Sb<sub>2</sub>TeSe<sub>2</sub> [Pnma]; HSE06; calculated energy gap 1.00 eV
Mg<sub>23</sub>PtN<sub>16</sub> (magnesium platinum nitride) [P1]; r²SCANh; calculated energy gap 1.40 eV
Ba<sub>3</sub>Sr<sub>3</sub>Mn<sub>4</sub>Cr<sub>2</sub>O<sub>18</sub> [P321]; HSE06; calculated energy gap 0.57 eV
(NH<sub>4</sub>)<sub>2</sub>Cd(NH<sub>3</sub>)<sub>2</sub>(C<sub>2</sub>O<sub>4</sub>)Cl<sub>2</sub> [P2/c]; HSE06; calculated energy gap 4.84 eV